Simulation summary

- rhombohedral AlF₃, Cᵢ center: DFT (r2SCAN) (remark: the guest may have taken a host atom's site) distance between C and its nearest neighbor F in the +4 charge state 1.32 Å